DFT results

FrMgPO₄·6H₂O (space group F4̄3m, no. 216) | DFT (r2SCAN) | conduction-band effective mass: 0.48 m0
Sr3SiAs4 (space group Pnma) | r2SCAN+rVV10 | conduction-band effective mass: 1.40 m0
LiBSe₂ (space group I4̄2d, no. 122) | DFT (r2SCAN) | conduction-band effective mass: 0.41 m0
Pb₃In₂Br₈ (space group C2/m, no. 12) | r2SCAN+rVV10 | conduction-band effective mass: 0.55 m0
Ag₃ClF₂ (space group Pmmn, no. 59) | DFT (r2SCAN) | conduction-band effective mass: 0.37 m0
KSbBr4 (space group C2/c) | r2SCAN+rVV10 | conduction-band effective mass: 1.80 m0
ScNpO4 (space group Cmmm) | DFT (r2SCAN) | conduction-band effective mass: 27.00 m0
spinel CaFe₂O₄ | r2SCAN+U | conduction-band effective mass: 15.00 m0
Tl₂O₂BrCl (space group Pmm2, no. 25) | r2SCAN+rVV10 | conduction-band effective mass: 0.25 m0
Sr₂BN₂H (space group Pnma, no. 62) | DFT (r2SCAN) | conduction-band effective mass: 1.30 m0
SbSe₂ (space group Cm, no. 8) | r2SCAN+rVV10 | conduction-band effective mass: 0.21 m0
Cs₃Rb₂KI₆ (space group C2/m, no. 12) | r2SCAN+rVV10 | conduction-band effective mass: 0.35 m0
Ba7H12Cl2 (space group P-6) | DFT (r2SCAN) | conduction-band effective mass: 1.70 m0
C₂₀H₈F₆O₆ (space group P1̄, no. 2) | r2SCAN+rVV10 | conduction-band effective mass: 9.30 m0
CuIn2PS2 (space group I-4m2) | DFT (r2SCAN) | conduction-band effective mass: 0.09 m0
SrPbSe₂ (space group P4/mmm, no. 123) | r2SCAN+rVV10 | conduction-band effective mass: 0.18 m0
NiPdF₆ (space group Fm3̄m, no. 225) | r2SCAN+U | conduction-band effective mass: 1.30 m0
Cs2KMoCl6 (space group Fm-3m) | r2SCAN+U+rVV10 | conduction-band effective mass: 1.40 m0
HgPuI₃ (space group P1̄, no. 2) | r2SCAN+rVV10 | conduction-band effective mass: 24.00 m0
Ge₃As₄ (space group P4̄3m, no. 215) | DFT (r2SCAN) | conduction-band effective mass: 0.30 m0
C9H10AgNO2 (space group P21) | r2SCAN+rVV10 | conduction-band effective mass: 4.20 m0
Sr4RhO6 (space group R-3c) | DFT (r2SCAN) | conduction-band effective mass: 5.40 m0
CsRbGa₂As₂O₇ (space group Imm2, no. 44) | DFT (r2SCAN) | conduction-band effective mass: 1.20 m0
CuAu₂F₈ (space group P2₁/c, no. 14) | DFT (r2SCAN) | conduction-band effective mass: 10.00 m0
Rb₂LiAg₃F₁₂ (space group R3̄, no. 148) | DFT (r2SCAN) | conduction-band effective mass: 19.00 m0
NaV₅S₈ (space group Cm, no. 8) | DFT (r2SCAN) | conduction-band effective mass: 1.80 m0
Li₂UNpN₄ (space group I4̄m2, no. 119) | DFT (r2SCAN) | conduction-band effective mass: 8.90 m0
BaGa4O7 (space group P63/m) | DFT (r2SCAN) | conduction-band effective mass: 0.32 m0
Ce₂Np₂N₇ (space group Fd3̄m, no. 227) | DFT (r2SCAN) | conduction-band effective mass: 7.70 m0
BaAl₂TeO₆ (space group C2/c, no. 15) | DFT (r2SCAN) | conduction-band effective mass: 5.20 m0
GdCu₃(OH)₆Cl₃ (space group P3̄m1, no. 164) | DFT (r2SCAN) | conduction-band effective mass: 22.00 m0
BaSrSi (space group Pnma, no. 62) | DFT (r2SCAN) | conduction-band effective mass: 0.18 m0